First-principles data

| Compound | Space group | System | Functional | Remark | Result |
|---|---|---|---|---|---|
| alpha-Al2O3 | R-3c | Mg on Al's site next to interstitial Cu, charge +1, spin 1/2, about C1 symmetry, nucleus: O with 3 Al at 1.87 to 2.08 Å, 1 Cu at 1.94 Å and 1 Mg at 2.08 Å, 1.94 Å from the atom with the most spin | DD-PBE0 on HSE06 geometries | the sign means little, as η is near 1 | quadrupole coupling eQVzz/h of ¹⁷O -1.93 MHz |
| hafnon (hafnium orthosilicate) | - | N-on-O substitution next to a P-on-Si substitution, charge +1, spin 1/2, about Cs symmetry, nucleus: O with 1 Si at 1.63 Å and 2 Hf at 2.11 to 2.31 Å, 2.8 Å from the atom with the most spin, mean of 2 alike | HSE06 | the sign means little, as η is near 1 | quadrupole coupling eQVzz/h of ¹⁷O -2.81 MHz; field-gradient asymmetry η 0.99 |